[optB88-vdW] MnPdNi6 (P-6m2, #187): DOS within ~0.2 eV of EF = 1.386 states/eV per atom, DOS spin polarization near EF = -65.94 %, highest spin magnetic moment among all atomic sites = 3.298 μB
[PBEsol+DMFT] PtCo3Ga4 (R3, #146): largest screened d-shell local moment in the paramagnetic phase = 0.398 μB, highest instantaneous on-site magnetic moment of the d electrons = 1.434 μB, quasiparticle mass renormalisation = 1.653
[r²SCAN] MnRh2Ga (Fm-3m, #225), ferromagnetic alignment: highest spin magnetic moment among all atomic sites = 3.822 μB
[BEEF-vdW] YPt3B2 (P6/mmm, #191): DOS within ~0.2 eV of EF = 0.652 states/eV per atom
[MACE-MPA-0 (machine-learned potential)] BaSrLiRuO6 (F-43m, #216): atomic volume = 13.1 Å³ per atom
[r²SCAN] ordered Ba0.25Ca0.75O (Pm-3m, #221): atomic volume = 16.1 Å³ per atom
[rVV10] ordered Hf0.75Ti0.25TaSi (Amm2, #38), -3% strain applied along the [010] axis: DOS within ~0.4 eV of EF = 0.491 states/eV per atom
[PET-OMat-S (machine-learned potential)] PbMnMgF6 (P312, #149): incompressibility = 64 GPa
[r²SCAN+rVV10] WHfTe4 (Cm, #8): average distance from the Hf site to its 8 nearest neighbors = 2.933 Å
[PBEsol] GaInPAs (Ima2): E_f = -0.24 eV per atom
[LDA] Ti2Nb6C4AsP3 (Cm): DOS within ~0.4 eV of EF = 0.300 states/eV per atom
[r²SCAN+rVV10] ZrCrSb (Pnma, #62), +1.6% strain applied along the [010] axis: highest spin magnetic moment among all atomic sites = 3.410 μB, strain energy per atom = 1.825 meV per atom, applied uniaxial stress (σ > 0 for tension) = 1.889 GPa
[MACE-MPA-0 (machine-learned potential)] PuO (R-3m, #166) (remark: doubtful): atomic volume = 15.3 Å³ per atom
[r²SCAN] LuZrN2 (P4/mmm, #123): atomic volume = 12.6 Å³ per atom
[r²SCAN-L] ZrPt2Se4Te2 (P3m1, #156): DOS within ~0.2 eV of EF = 0.190 states/eV per atom
[r²SCAN] ordered Hg0.2Zn0.8S0.6Se0.4 (Imm2, #44): hole conductivity effective mass (directional harmonic mean) = 0.355 mₑ